Calculated properties

glassy Hf₂Si₂O₅N₂, one H2O molecule, lowest-energy interstitial site of one cell, centre 2.45 Å from the nearest pristine host atom, shortest contact with the host H···O 1.98 Å, static configuration
functional: r²SCAN+rVV10
remark: a learned potential made the glass; for the intact gas, which may also react with the glass
net molecular charge (Bader): 0.03 e
longest intramolecular bond length: 0.978 Å
maximum host-atom displacement: 0.31 Å
strain energy stored in the glass: 0.36 eV